{"compound": "Cu2ZnGeTe4", "space_group": "I-42m", "method": "r2SCAN meta-GGA", "remark": "without dispersion, so weakly bound layers or chains may lie too far apart", "unit cell dimension a [angstrom]": 6.027, "unit-cell parameter c [angstrom]": 11.980, "experiment": "a = 5.999 Å (reported as stannite, Cu/Zn disorder likely, X-ray diffraction)"}
{"compound": "La-substituted polar orthorhombic Hf0.5Zr0.5O2 with La on 6.25% of cation sites and 1.56% of the O sites vacant to compensate it", "system": "(001) film at -2% biaxial strain, one quasi-random Hf15Zr15La2O63 cell", "method": "r2SCAN meta-GGA", "remark": "not checked against measurements", "a-axis length [angstrom]": 5.192, "b-axis lattice constant [angstrom]": 4.976, "c lattice parameter [angstrom]": 5.193}
{"compound": "cation-codoped polar orthorhombic ZrO2 containing Sc (3.12% of cation sites) and Nb (3.12% of cation sites)", "system": "stress-free, one quasi-random Zr30ScNbO64 cell", "method": "HSE06 hybrid DFT", "remark": "not checked against measurements", "a-axis length [angstrom]": 5.264, "b-axis lattice constant [angstrom]": 5.049, "c lattice parameter [angstrom]": 5.077}
{"compound": "layered hexagonal GaN alloyed with Mg and Si (12.5% and 12.5% of the cation sublattice, respectively), flat layers imposed", "system": "stress-free, one quasi-random Ga36Mg6Si6N48 cell", "method": "GGA-PBEsol", "remark": "not checked against measurements", "a-axis length [angstrom]": 3.322, "c lattice parameter [angstrom]": 4.555}
{"compound": "V2GeC", "space_group": "P63/mmc", "method": "r2SCAN meta-GGA", "unit cell dimension a [angstrom]": 3.001, "unit-cell parameter c [angstrom]": 12.033, "experiment": "a = 3, c = 12.25 Å (MAX phase)"}
{"compound": "perovskite CaTiO3 with 2 Sn for Ti in 8 formula units", "system": "one quasi-random cell, stress-free, space group P21, pseudocubic axes a ≤ b ≤ c", "method": "GGA-PBEsol", "remark": "not checked against measurements", "unit-cell dimension a [angstrom]": 3.837, "b-axis length [angstrom]": 3.840, "unit cell parameter c [angstrom]": 3.853, "V/f.u. [Å³]": 56.75, "mean angle subtended at a shared anion by adjacent octahedral cations [°]": 151.4, "maximum deviation of the cell angles from 90° [°]": 1.3}
{"compound": "wz-AlN:Mg,V with 4.17% Mg and 2.08% V as percentages of all cation sites", "system": "stress-free, one quasi-random Al45Mg2VN48 cell", "method": "HSE06 hybrid DFT", "remark": "not checked against measurements", "a-axis length [angstrom]": 3.118, "c lattice parameter [angstrom]": 4.976}
{"compound": "Ruddlesden-Popper Ca4Ti3O10", "system": "stress-free, space group P21/c, the ideal Ruddlesden-Popper cell's axes a ≤ b", "method": "r2SCAN+rVV10", "remark": "the Ruddlesden-Popper cell can't hold tilts that may lower it", "unit-cell dimension a [angstrom]": 3.820, "b-axis length [angstrom]": 3.820, "unit cell parameter c [angstrom]": 26.999, "V/f.u. [Å³]": 196.93}
{"compound": "Al-substituted anatase TiO2 with 2 Al on the Ti sublattice and 1 vacancy on the O sublattice per 8 f.u.", "system": "lowest arrangement found, (001) film at +2% biaxial strain, space group P-1, the ideal anatase cell's axes a ≤ b", "method": "DFT-LDA", "remark": "not checked against measurements", "unit-cell dimension a [angstrom]": 3.460, "b-axis length [angstrom]": 3.649, "unit cell parameter c [angstrom]": 10.095, "V/f.u. [Å³]": 31.12, "maximum deviation of the cell angles from 90° [°]": 12.0}
{"compound": "polar Pca2₁ Hf0.5Zr0.5O2 with cation-site Ga and anion-site F fractions of 6.25% and 3.12% respectively", "system": "stress-free, one quasi-random Hf15Zr15Ga2O62F2 cell", "method": "HSE06 hybrid DFT", "remark": "not checked against measurements", "a-axis length [angstrom]": 5.276, "b-axis lattice constant [angstrom]": 5.035, "c lattice parameter [angstrom]": 5.064}
{"compound": "wurtzite AlN with B on 6.25% of the cation sites", "system": "stress-free, one quasi-random Al45B3N48 cell", "method": "DFT-LDA", "remark": "not checked against measurements", "a-axis length [angstrom]": 3.056, "c lattice parameter [angstrom]": 4.895}
{"compound": "perovskite SrTiO3 with 1 Al for Ti and 1 F for O in 4 formula units", "system": "lowest arrangement found, stress-free, space group P4, pseudocubic axes a ≤ b ≤ c", "method": "GGA-PBEsol", "remark": "not checked against measurements", "unit-cell dimension a [angstrom]": 3.847, "b-axis length [angstrom]": 3.847, "unit cell parameter c [angstrom]": 3.917, "V/f.u. [Å³]": 57.96, "mean angle subtended at a shared anion by adjacent octahedral cations [°]": 174.1}